Computed values

At the evGW0@r²SCAN level, Y2In2AlN5 [R-3m] shows a theoretical band gap of 2.1 eV. At the HSEsol level, Cu2SiS2Te [Imm2] (at 16 GPa) shows a theoretical band gap of 1.5 eV. At the HISS level, CuYGe [P6$_{3}$mc] shows a theoretical band gap of 0.0 eV. According to LDA, AgHI$_{2}$ [I4/mcm] (constrained to the KHI$_{2}$ lattice) has a theoretical band gap of 0.6 eV. At the HSE06 level, Sr$_{2}$SH$_{2}$ [I4/mmm] (constrained to the Ba$_{2}$SH$_{2}$ lattice) shows a theoretical band gap of 3.1 eV. According to M06-SX, dihafnium silicide [I4/mcm] has a theoretical band gap of 0.0 eV. At the HSE12s level, Nb2S [P4/nmm] shows a theoretical band gap of 0.0 eV. At the HSE06 level, SrCa$_{3}$O$_{4}$ [Pm$\bar{3}$m] shows a theoretical band gap of 5.0 eV. According to DD-r²SCANH, strontium tungstate [P2/c] has a theoretical band gap of 6.0 eV. At the DD-PBE0+SOC level, SbP$_{3}$O$_{4}$F$_{4}$ [P1] shows a theoretical band gap of 5.6 eV. At the r²SCAN50 level, Ca$_{3}$NBi [P6$_{3}$/mmc] shows a theoretical band gap of 2.9 eV. According to SCAN+rVV10, K$_{3}$La$_{2}$TbS$_{6}$ [C2/m] has a theoretical band gap of 1.3 eV. According to PBEsol, ReO3-type CaHfF$_{6}$ has a theoretical band gap of 7.5 eV. According to LAK, AgCdSbO4 [I-4] has a theoretical band gap of 0.4 eV. At the SCAN level, InBP$_{2}$ [R3m] (uniaxially strained by +2.4% along [1$\bar{1}$00]) shows a theoretical band gap of 0.2 eV. At the r²SCAN+rVV10 level, La$_{2}$Ir$_{2}$Ni [Immm] shows a theoretical band gap of 0.0 eV. According to GW (G0W0 from HSE06), GaAlBP$_{3}$ [P3m1] (+1.5% (0001) biaxial strain) has a theoretical band gap of 2.1 eV. According to optB88-vdW, MoAl$_{5}$ [P$\bar{6}$2m] has a theoretical band gap of 0.0 eV. According to mBJ, Al$_{5}$P$_{4}$As [I$\bar{4}$] (0.5 GPa) has a theoretical band gap of 2.3 eV. At the evGW0@PBEsol level, Cs$_{2}$IF [P4/mmm] shows a theoretical band gap of 6.8 eV. According to vdW-DF, Cu$_{2}$MgSnSSe$_{3}$ [Cm] (constrained to the Cu$_{2}$CdSnSSe$_{3}$ lattice) (remark: doubtful: the gap is so narrow that the bands may be crossed or inverted) has a theoretical band gap of 0.1 eV. According to HSE06, CsAuS$_{2}$ [P4/mbm] (constrained to the RbAuS$_{2}$ lattice) has a theoretical band gap of 1.9 eV. According to HSE06, Fe$_{2}$Co [P$\bar{3}$m1] (-1.5% (0001) biaxial strain) has a theoretical band gap of 0.0 eV. At the BEEF-vdW level, NiAu$_{2}$Zn [I$\bar{4}$m2] shows a theoretical band gap of 0.0 eV. According to LDA, Ta2TiMo3 [P4/mmm] has a theoretical band gap of 0.0 eV. According to GW (G0W0 from r²SCAN), Ba$_{2}$CaZnO$_{4}$ [Cmmm] has a theoretical band gap of 2.5 eV. According to LDA (VWN), KAgF$_{2}$ [P6$_{3}$/mmc] ((11$\bar{2}$0) plane strained biaxially by +3%, remaining dimensions unchanged) has a theoretical band gap of 1.4 eV. At the LDA level, strontium peroxide [Immm] shows a theoretical band gap of 2.0 eV. At the r²SCAN-L level, B2 IrAl ([001] axis strained by -2.25%, remaining dimensions unchanged) shows a theoretical band gap of 0.0 eV. At the SCAN+rVV10 level, GdScO$_{2}$ [R$\bar{3}$m] (12 GPa) shows a theoretical band gap of 0.0 eV. At the HSE06 level, WAlS$_{4}$ [P2$_{1}$/c] (remark: doubtful: a missing or small moment may come from starting with too little spin, or none) shows a theoretical band gap of 0.0 eV. At the r²SCAN level, CaIrSn$_{3}$ [I4mm] shows a theoretical band gap of 0.0 eV.